Calculated properties

Compound; Space group; Method; Result
Zr3Cu2AuAl3; P-62m; r²SCAN; "Al 3p electron count per atom (filled states) 2.6; aluminum 3p band centre (filled states only, Fermi level at zero) -3.21 eV"
KCeBe2H8; No. 166; r²SCAN; "K 3p electron count per atom (filled states) 6.0; potassium 3p band centre (filled states only, valence band top at zero) -13.95 eV; Ce 5d electron count per atom (filled states) 1.6; cerium 5d band centre (filled states only, valence band top at zero) -4.14 eV; Ce 4f electron count per atom (filled states) 1.2; cerium 4f band centre (filled states only, valence band top at zero) -0.35 eV"
Fe2Ni3Ir5; No. 12; r²SCAN; "Fe 3d electron count per atom (filled states) 6.5; iron 3d band centre (filled states only, Fermi level at zero) -3.61 eV; Ni 3d electron count per atom (filled states) 8.8; nickel 3d band centre (filled states only, Fermi level at zero) -2.09 eV; Ir 5d electron count per atom (filled states) 8.0; iridium 5d band centre (filled states only, Fermi level at zero) -3.79 eV"
LiAlF4; No. 14; r²SCAN; "Al 3p electron count per atom (filled states) 0.5; aluminum 3p band centre (filled states only, valence band top at zero) -3.75 eV; F 2p electron count per atom (filled states) 5.7; fluorine 2p band centre (filled states only, valence band top at zero) -2.08 eV"
PbNb2O6; No. 146; r²SCAN; "Pb 6s electron count per atom (filled states) 1.8; lead 6s band centre (filled states only, valence band top at zero) -5.30 eV; Pb 6p electron count per atom (filled states) 0.8; lead 6p band centre (filled states only, valence band top at zero) -2.58 eV; Nb 4d electron count per atom (filled states) 2.5; niobium 4d band centre (filled states only, valence band top at zero) -3.59 eV"
SrFeCoP2; I-4m2; r²SCAN; "Fe 3d electron count per atom (filled states) 7.1; iron 3d band centre (filled states only, Fermi level at zero) -2.18 eV; Co 3d electron count per atom (filled states) 8.0; cobalt 3d band centre (filled states only, Fermi level at zero) -2.42 eV; P 3p electron count per atom (filled states) 4.0; phosphorus 3p band centre (filled states only, Fermi level at zero) -4.49 eV"
Zr4Ru3Cu; No. 47; r²SCAN; "Zr 4d electron count per atom (filled states) 3.0; zirconium 4d band centre (filled states only, Fermi level at zero) -2.62 eV; Ru 4d electron count per atom (filled states) 7.4; ruthenium 4d band centre (filled states only, Fermi level at zero) -2.67 eV; Cu 3d electron count per atom (filled states) 9.7; copper 3d band centre (filled states only, Fermi level at zero) -3.32 eV"
SrPtCu; Imma; r²SCAN; "Pt 5d electron count per atom (filled states) 9.3; platinum 5d band centre (filled states only, Fermi level at zero) -3.27 eV; Cu 3d electron count per atom (filled states) 9.8; copper 3d band centre (filled states only, Fermi level at zero) -3.01 eV"